Simulation summary

Formula  Case  Method  Remark  Result
gas-phase reaction e + CFBr2 → CBr2 + F⁺ + 2e  -  CCSD(T)//ωB97X-D3(BJ)  not checked against measurements  minimum energy thermochemically required for the reaction at 0 K 21.45 eV
gaseous InMe2(CH2Ph)  name: (benzyl)dimethylindium  ωB97M-V//ωB97X-D3(BJ)  -  ΔE_relax (cation, neutral geometry → cation geometry) -0.74 eV
non-crystalline In–Ga–Zn oxide with [In]:[Ga]:[Zn] = 1:4:1  O atom (bonded to 2 Ga and 1 Zn; 2.88 Å from the defect) at an O vacancy holding one H (charge -1; as H on metal; the missing O was bonded to 3 Ga; nearest metals Ga at 1.8 Å, Ga at 2.0 Å, Ga at 2.3 Å, In at 2.8 Å and Ga at 2.9 Å)  LAK on r²SCAN geometries  such values missed their lab check; a learned potential made the glass; metals trap two of the electrons, and in HSE06 such forms are almost never as stable as charge +1; includes a lasting rearrangement of the glass  ¹⁷O quadrupolar coupling constant C_Q 5.14 MHz
the reaction HfHCl* → HfCl* + H* on Hf/N-terminated HfN(100)  -  RPBE//rev-vdW-DF2  -  forward barrier Ea,fwd, referenced to the adsorbed reactant 1.36 eV
monoclinic HfO2  Ba dopant on a Hf site (BaHf), net magnetization 0 μB (q = 0), 1 μB (q = -1)  hybrid DFT (HSE06)  one charge is never the lowest (negative U); the host also self-traps holes; from an extrapolated curve; such barriers missed their lab check, and real ones can be far lower  ΔEb for h⁺ capture (Marcus), initial charge state -1 0.19 eV
gaseous TiBr  name: titanium monobromide  ωB97M-V//ωB97X-D3(BJ)  the doublet is spin-contaminated, so the true gap may differ much  doublet–quartet electronic energy gap (ED − EQ) 0.32 eV
SiHN(CH3)2* → N(CH3)2* + SiH* step on the Ni-terminated (100) facet of δ-Ni2Si, indexed with b < a < c  -  RPBE//rev-vdW-DF2  -  forward barrier Ea,fwd, referenced to the adsorbed reactant 1.39 eV
SiH-covered Mo(110)  lateral cell area: 1.12 nm²  r²SCAN+rVV10//rev-vdW-DF2  the surface itself rearranges  average formation energy per adsorbate with respect to SiH4 and H2 gases, 15.2 adsorbates/nm² -0.97 eV
non-crystalline InGaZnO4 formed by cooling at 270 kelvin per picosecond  H atom (of a hydroxyl; nearest O at 1.016 and 1.57 Å; its O has Ga at 1.91 Å (which has 3 O), In at 2.31 Å (6 O), In at 2.44 Å (5 O)) at interstitial H (charge -1; as a hydroxyl; nearest metals Ga at 2.3 Å, Ga at 2.6 Å, In at 2.9 Å, Ga at 2.9 Å and Zn at 3.0 Å)  HSE06 on r²SCAN geometries  such values missed their lab check, which had only other elements; a learned potential made the glass; metals trap two of the electrons, and in HSE06 such forms are almost never as stable as charge +1; includes a lasting rearrangement of the glass  ²H C_Q 0.165 MHz; quadrupole asymmetry parameter η 0.11
amorphous Al2SiO5  one H2O molecule, at one cell's lowest site, centred 2.35 Å from the nearest atom of the undisturbed glass, closest contact H to O 1.55 Å, at rest  r²SCAN+rVV10  a learned potential made the glass; for the intact gas, which may also react with the glass  highest harmonic frequency of the guest (host atoms fixed) 3680 cm^-1; 2nd highest harmonic vibrational wavenumber of the guest in the rigid glass 2620 cm^-1; guest harm. vib. freq. (3rd highest, glass fixed) 1630 cm^-1; 4th highest harmonic normal-mode frequency of the gas species with the glass network fixed 910 cm^-1; 5th highest harmonic normal-mode frequency of the gas species with the glass network fixed 850 cm^-1; 6th highest harmonic normal-mode frequency of the gas species with the glass network fixed 510 cm^-1
PH3 on clean GaAs(110)  undissociated, 0.74 molecules/nm²  r²SCAN+rVV10  this method missed its lab check  adsorption energy E_ads (negative = exothermic) -0.82 eV
the gas-phase reaction ZnEtCl → ZnCl + Et  -  PBE0-D3(BJ)  -  R(Zn-C_LG) in the reactant, LG = leaving group 1.925 Å; total Wiberg-Mayer bond order to the leaving ligand 0.65; inverse compliance constant of the breaking bond 227 N/m; total Bader charge of the departing ligand in the reactant complex -0.30 e; vertical electronic dissociation energy (unrelaxed fragments) 322 kJ mol⁻¹